Simulation summary

| Formula | Symmetry | System | Theory | Result |
|---|---|---|---|---|
| Ca₈PtIn₂ | P-1 | - | DFT-r2SCAN | cell length a 5.422 angstrom; unit-cell parameter b 7.213 angstrom; c lattice constant 9.750 angstrom |
| SrCuTeO₆ | P312 | neutral lithium at an interstitial site, calculated in a cell of 27 atoms | PBEsol+U | N(E) within ~0.4 eV of E_F 0.227 states/eV per atom; spin polarization near E_F 87.37 %; total magnetic moment per cell 4.001 μ_B; highest spin magnetic moment among all atomic sites 0.651 μ_B |